First-principles data

| Compound | Space group | System | Functional | Remark | Result |
|---|---|---|---|---|---|
| 4H-SiC | P63mc | F on C's site next to vanadium (V, which isn't a vacancy) on Si's site, 4H polytype, charge +3, spin 1/2, on the quasi-cubic site of C and the quasi-cubic site of Si, about C1 symmetry, nucleus: C with 3 Si at 1.86 to 1.89 Å and 1 V at 1.91 Å, 1.91 Å from the atom with the most spin | hybrid DFT (HSE06) | - | isotropic ¹³C hyperfine coupling constant -15.6 MHz; b(¹³C) (where A∥ = a + 2b) 1.81 MHz; net spin within the atom's Voronoi cell -0.015 electrons; s-orbital spin population in the atom's PAW sphere -0.003 electrons; PAW-sphere p spin population of the atom -0.015 electrons |
| acidic Si–Ge hydrolysis (cluster: SiH(OH)2-GeH3, model for: SiGe, etchant: aq. H3O⁺) | - | 3 extra explicit H2O, [etchant] = 1 M, direct route, no adduct | ωB97M-V/C-PCM//B3LYP-D4 | this method missed its lab check; the change with temperature is unreliable; probably too high, as the hydronium must stay beside the bond; ωB97M-V's barriers for Ge and SiGe are far above those from measured etch rates | lg(k/s⁻¹) per bond from Eyring theory at 80 °C and c(etchant) = 1 mol/L -9.3; lg(k/s⁻¹) per bond from Eyring theory at 160 °C and c(etchant) = 1 mol/L -7.1 |
| amorphous SiO2 with 4.1 F per nm² | - | etch step (*O)SiF3 + HF(g) + H2O(g) → *OH + H2O(g) + SiF4(g) (HF breaking the last Si-O back bond, with H2O as the proton's relay; once the site has reacted with 2 HF), at the Si that starts bonded to F at 1.56, F at 1.57, F at 1.57 and O at 1.60 Å, whose 1.60 Å bond breaks, 1.45 nm² cell | rev-vdW-DF2//r2SCAN+rVV10 | not checked against measurements; one patch of a glass that a learned potential made; one site of one small amorphous model; the surface is metastable, as it has a lower form | total binding energy of the two coadsorbed reactants relative to the free molecules and surface (negative if bound) -1.12 eV; E_rxn (non-interacting products minus non-interacting reactants) -0.08 eV; final-state energy relative to the separated reactants (products still adsorbed) -0.82 eV; total desorption energy of the two gaseous products 0.75 eV |
| m-phase Hf0.5Zr0.5O2 (P21/c) containing yttrium at 12.5% and molybdenum at 6.25% of all cations | - | σ = 0, single SQS configuration, Hf13Zr13Y4Mo2O64 | hybrid DFT (HSE06) | not checked against measurements | smallest pseudocubic lattice constant 5.167 Å; intermediate pseudocubic lattice parameter 5.199 Å; longest cell edge in the pseudocubic setting 5.353 Å |
| near-interface oxygen vacancy in a-SiO2/a-InGaZnO4 | - | 0.8 Å into the amorphous InGaZnO4 from interface 1, total charge +2, reaction: among the atoms of H in the O vacancy + H on a nearby anion, a step that breaks Zn-O, Zn-O, O-H and Si-H and forms Ga-O, Zn-O, Zn-O, O-H and Si-H | DFT (r2SCAN) | one path at one site in one model; a more direct path may be much lower; an end point may not be fully relaxed; only one step of a longer route, starting from an intermediate; the reactants have a lower arrangement; not checked against measurements | E_TS − E_IS 0.93 eV |
| reaction Mo((CH3)3CN)2(N(CH3)2)2* → Mo((CH3)3CN)(N(CH3)2)2* + (CH3)3CN* on Mo/Si-terminated tetragonal MoSi2(110) | - | - | optB88-vdW//rev-vdW-DF2 | this method puts whole depositions too far uphill | ΔE_rxn (species adsorbed separately) -1.78 eV |
| AlN(10-10) with each topmost Al capped by one OH and each topmost N by one H | - | etch step *Al + *OH + HF(g) + NH3(g) → *Al-F + H2O(g) + NH3(g) (HF turning OH into H2O, with NH3 as the proton's relay), 0.93 nm² supercell | r2SCAN+rVV10 | the saddle covers only a later part of the step; the surface is metastable, as it has a lower form | zero-point correction to the activation barrier (from the start of the path) -0.04 eV; ΔZPE (separated reactants → TS) 0.18 eV |
| HfF4(100) | - | reaction Hf* + F* + Hdmae(g) → Hf(dmae)* + HF(g) (dmae = 2-dimethylaminoethoxide) at a top Hf atom (originally bonded to 6 F), 1.52 nm² cell | r2SCAN+rVV10 | not checked against measurements | energy change on ligand uptake -1.20 eV |